Simulation summary

Calculations on an In atom (bonded to 5 O; 3.84 Å from the defect) at interstitial H (charge -1; as H on metal; nearest metals In at 1.8 Å, In at 1.9 Å, In at 3.0 Å, In at 3.5 Å and Zn at 3.6 Å) in amorphous indium zinc oxide with an atomic In:Zn ratio of 5:1 with LAK on r2SCAN geometries (remark: such values missed their lab check, which had only other elements; a learned potential made the glass; usually not the lowest form at this charge; the sign means little, as η is near 1) yield a ¹¹⁵In NMR quadrupolar coupling parameter C_Q of 199 MHz.
With HSE06 on r2SCAN geometries, we obtain for an In atom (bonded to 5 O; 3.60 Å from the defect) at an O vacancy (charge 0; the missing O was bonded to 3 In; nearest metals In at 2.0 Å, In at 2.3 Å, In at 2.6 Å, Zn at 3.2 Å and Zn at 3.3 Å) in amorphous indium zinc oxide with an atomic In:Zn ratio of 1:1 (remark: such values missed their lab check, which had only other elements; a learned potential made the glass; it may ionize in a larger cell) a ¹¹⁵In NMR quadrupolar coupling parameter C_Q of -304 MHz.
With HSE06 on r2SCAN geometries, we obtain for an In atom (bonded to 5 O; to 6 O without the defect; 2.20 Å from the defect) at an O vacancy holding one H (charge -1; as H on metal; the missing O was bonded to 2 In, 1 Ga and 1 Zn; nearest metals In at 1.8 Å, In at 2.2 Å, Ga at 2.4 Å, Zn at 2.8 Å and Zn at 3.4 Å) in amorphous indium gallium zinc oxide with an atomic ratio of In:Ga:Zn = 2:1:3 (remark: such values missed their lab check, which had only other elements; a learned potential made the glass; it may ionize in a larger cell; metals trap two of the electrons, and in HSE06 such forms are almost never as stable as charge +1; includes a lasting rearrangement of the glass) a ¹¹⁵In NMR quadrupolar coupling parameter C_Q of 246 MHz.
With HSE06 on r2SCAN geometries, we obtain for an In atom (bonded to 4 O at 2.06 to 2.15 Å) in amorphous indium gallium zinc oxide with an atomic ratio of In:Ga:Zn = 10:1:1 (defect-free, melt-quenched sample 6) (remark: such values missed their lab check, which had only other elements; a learned potential made the glass) a ¹¹⁵In NMR quadrupolar coupling parameter C_Q of 330 MHz.
With r2SCAN, we obtain for an In atom (bonded to 4 O at 2.03 to 2.18 Å) in amorphous In-Ga-Zn oxide (In:Ga:Zn = 2:1:2) (defect-free, quenched sample 6) (remark: such values missed their lab check, which had only other elements; a learned potential made the glass) a ¹¹⁵In NMR quadrupolar coupling parameter C_Q of 235 MHz and an asymmetry parameter of the nuclear quadrupole interaction of 0.73.
With r2SCAN, we obtain for an In atom (with a share of the trapped electrons; neighbours O at 2.14, 2.15, 2.19 and 2.23 Å; nearest metal In at 2.92 Å; 2.05 Å from the defect) at an O vacancy holding one H (charge -1; as H on metal; the missing O was bonded to 2 In and 2 Ga; nearest metals In at 1.6 Å, In at 2.1 Å, Ga at 2.2 Å, Ga at 2.3 Å and Zn at 3.4 Å) in amorphous indium gallium zinc oxide with an atomic ratio of In:Ga:Zn = 2:3:1 (remark: such values missed their lab check, which had only other elements; a learned potential made the glass; metals trap two of the electrons, and in HSE06 such forms are almost never as stable as charge +1; the sign means little, as η is near 1) a ¹¹⁵In NMR quadrupolar coupling parameter C_Q of 205 MHz and an asymmetry parameter of the nuclear quadrupole interaction of 0.85.
Calculations on an In atom (bonded to 5 O; 3.44 Å from the defect) at an O vacancy (charge +2; the missing O was bonded to 3 In; nearest metals In at 2.5 Å, In at 2.6 Å, In at 2.9 Å, Ga at 3.1 Å and In at 3.2 Å) in amorphous indium gallium oxide with an atomic In:Ga ratio of 3:1 with LAK on r2SCAN geometries (remark: such values missed their lab check, which had only other elements; a learned potential made the glass; includes a lasting rearrangement of the glass) yield a ¹¹⁵In NMR quadrupolar coupling parameter C_Q of -312 MHz.
With r2SCAN, we obtain for an In atom (bonded to 5 O; to 6 O without the defect; 2.20 Å from the defect) at an O vacancy (charge 0; the missing O was bonded to 3 In and 1 Zn; nearest metals In at 1.7 Å, In at 2.2 Å, Zn at 2.3 Å, In at 2.7 Å and Zn at 3.4 Å) in amorphous indium zinc oxide with an atomic In:Zn ratio of 2:1 (remark: such values missed their lab check, which had only other elements; a learned potential made the glass; it may ionize in a larger cell) a ¹¹⁵In NMR quadrupolar coupling parameter C_Q of 171 MHz and an asymmetry parameter of the nuclear quadrupole interaction of 0.62.
Calculations on an In atom (bonded to 4 O; to 5 O without the defect; 2.48 Å from the defect) at an O vacancy holding one H (charge +1; as H on metal; the missing O was bonded to 2 In and 1 Ga; nearest metals Ga at 1.8 Å, In at 2.5 Å, In at 2.5 Å, Zn at 3.2 Å and In at 3.6 Å) in amorphous In-Ga-Zn oxide (In:Ga:Zn = 5:1:6) with r2SCAN (remark: such values missed their lab check, which had only other elements; a learned potential made the glass) yield a ¹¹⁵In NMR quadrupolar coupling parameter C_Q of -375 MHz and an asymmetry parameter of the nuclear quadrupole interaction of 0.81.
Calculations on an In atom (bonded to 5 O; to 6 O without the defect; 3.96 Å from the defect) at interstitial H (charge +1; as a hydroxyl; nearest metals Ga at 2.4 Å, In at 2.6 Å, Ga at 2.7 Å, Ga at 3.1 Å and Ga at 3.2 Å) in amorphous In-Ga-Zn oxide (In:Ga:Zn = 3:2:1) with r2SCAN (remark: such values missed their lab check, which had only other elements; a learned potential made the glass; includes a lasting rearrangement of the glass) yield a ¹¹⁵In NMR quadrupolar coupling parameter C_Q of 409 MHz and an asymmetry parameter of the nuclear quadrupole interaction of 0.43.
Calculations on an In atom (bonded to 6 O at 2.09 to 2.47 Å) in a-InGaZnO4 (cooling rate 3 K/ps) (defect-free, melt-quenched sample 6) with r2SCAN (remark: such values missed their lab check, which had only other elements; a learned potential made the glass) yield a ¹¹⁵In NMR quadrupolar coupling parameter C_Q of -150 MHz and an asymmetry parameter of the nuclear quadrupole interaction of 0.09.
Calculations on an In atom (with a share of the trapped electrons; neighbours O at 2.20, 2.22, 2.27, 2.30 and 2.44 Å; nearest metal Ga at 2.93 Å; 2.07 Å from the defect) at an O vacancy (charge 0; the missing O was bonded to 1 In and 2 Ga; nearest metals Ga at 1.5 Å, In at 2.1 Å, Ga at 2.1 Å, In at 3.0 Å and In at 3.5 Å) in amorphous In-Ga oxide (In:Ga = 2:1) with HSE06 on r2SCAN geometries (remark: such values missed their lab check, which had only other elements; a learned potential made the glass) yield a ¹¹⁵In NMR quadrupolar coupling parameter C_Q of 172 MHz and an asymmetry parameter of the nuclear quadrupole interaction of 0.55.